First-principles data

We ran PBEsol on SiO2 [Ima2, No. 46] ((001) in-plane biaxial strain of -1.6%) and found that its energy relative to the unstrained structure is 3.517 meV per atom and its direction-averaged in-plane stress σip (positive for tension) is -1.573 GPa.
When zincblende GaAs (uniaxial [111] strain of -1%) is calculated with bond-order (force field), the energy relative to the unstrained structure is 0.844 meV per atom and the uniaxial stress σ (positive in tension) is -1.186 GPa.
We ran PBE on a 2D slab of MgSnS2 (+4% uniaxial strain along the shortest lattice vector) and found that its energy relative to the unstrained structure is 5.349 meV per atom and its in-plane uniaxial stress (+ tensile, − compressive) is 1.252 N/m.
When InAlN2 [P3m1, No. 156] ((0001) in-plane biaxial strain of -1%) is calculated with PBE, the energy relative to the unstrained structure is 2.445 meV per atom and the direction-averaged in-plane stress σip (positive for tension) is -3.014 GPa.
We ran PET-OMat-S (machine-learned potential) on TiTa8AlC6 [P-6m2, No. 187] (-3% [11-20] uniaxial strain, lateral dimensions fixed) and found that its energy relative to the unstrained structure is 15.94 meV per atom and its uniaxial stress σ (positive in tension) is -13.57 GPa.